DFT results

PSb2Te3Y6 [C2/m] | r2SCAN+rVV10 | plasma frequency 2.60 eV | rms Fermi velocity 4.81 ×10⁵ m/s | resistivity times mean free path 37.1 ×10⁻¹⁶ Ω m² | lowest plasma frequency 2.23 eV | highest plasma frequency 3.16 eV | resistivity times mean free path along best axis 24.9 ×10⁻¹⁶ Ω m²
BrHg2Sb [Pmma] | r2SCAN+rVV10 | electrons per atom (filled shells, Hg 5d) 9.9 | band centre from the valence band top (filled shells, Hg 5d) -6.40 eV | electrons per atom (filled shells, Sb 5s) 1.8 | band centre from the valence band top (filled shells, Sb 5s) -8.89 eV | electrons per atom (filled shells, Sb 5p) 4.0 | band centre from the valence band top (filled shells, Sb 5p) -1.89 eV
SrHf(PO4)2 [C2/c] | r2SCAN meta-GGA | formation energy -3.08 eV per atom
LaZr2Ga2 [I4/mmm] | r2SCAN meta-GGA | mean Bader charge (La) 1.43 e | mean Bader charge (Zr) 0.76 e | mean Bader charge (Ga) -1.48 e
CuLa5S8 [I-4] | r2SCAN meta-GGA | distance to the next valence band 0.61 eV
AgCrIO6 [P-31c] | r2SCAN meta-GGA | states at Fermi level with spin-orbit coupling 0.25 per eV per atom
Ag2Cu3F8 [P-1] | r2SCAN+U | electrons per atom (filled shells, Ag 4d) 9.9 | band centre from the valence band top (filled shells, Ag 4d) -0.62 eV | electrons per atom (filled shells, Cu 3d) 9.1 | band centre from the valence band top (filled shells, Cu 3d) -3.76 eV | electrons per atom (filled shells, F 2p) 5.7 | band centre from the valence band top (filled shells, F 2p) -4.09 eV
Ba2Nb4O18Ti3 [P21/c] | r2SCAN shifted to the HSE06 gap | onset of direct absorption at 1 per μm 4.59 eV | calculated onset above band gap 0.24 eV | onset of direct absorption at 10 per μm 4.92 eV | direct absorption at 589 nm 0.00 per μm | efficiency of an ideal solar cell 0.5 μm thick by direct absorption 0.0 %
RuScSi2Y [I-4m2] | r2SCAN meta-GGA | absorption of a small sphere in water (400 to 700 nm) 13 μm²/μm³ | absorption of a small sphere in water (700 to 1350 nm) 4.6 μm²/μm³
C2H7ClN4O4S [P-1] | r2SCAN+rVV10 | mean electron effective mass 3.70 electron masses
PdPt2Sr2 [C2/c] | r2SCAN meta-GGA | resistivity times mean free path along worst axis 44.0 ×10⁻¹⁶ Ω m²
Cs6K7 [P63/mmc] | r2SCAN meta-GGA | elastic constant (C11) 4.6 GPa | elastic constant (C12) 1.7 GPa | elastic constant (C13) 1.4 GPa | elastic constant (C33) 4.7 GPa | elastic constant (C44) 1.0 GPa